Simulation summary

[LAK on r2SCAN geometries] amorphous GaZnO_x (Ga/Zn = 1/2), Zn atom (bonded to 3 O; to 4 O without the defect; 1.63 Å from the defect) at an O vacancy with one H 2.4 Å away (charge -1; as H on metal; the missing O was bonded to 1 Ga and 3 Zn; the metals nearest to the vacant site are Zn at 1.6 Å, Ga at 1.8 Å, Zn at 2.0 Å, Zn at 2.5 Å and Zn at 3.5 Å) (remark: such values missed their lab check; a learned potential made the glass; metals trap two of the electrons, and in HSE06 such forms are almost never as stable as charge +1): ⁶⁷Zn quadrupole coupling C_Q (eQV_zz/h) = -16.3 MHz
[LAK on r2SCAN geometries] amorphous oxide with a metal composition of In:Ga:Zn = 1:1:4, Zn atom (bonded to 4 O; 2.82 Å from the defect) at interstitial H (charge -1; as H on metal; nearest metals Zn at 1.7 Å, In at 2.0 Å, Zn at 2.8 Å, In at 3.3 Å and Zn at 3.4 Å) (remark: such values missed their lab check; a learned potential made the glass; usually not the lowest form at this charge): ⁶⁷Zn quadrupole coupling C_Q (eQV_zz/h) = 22.2 MHz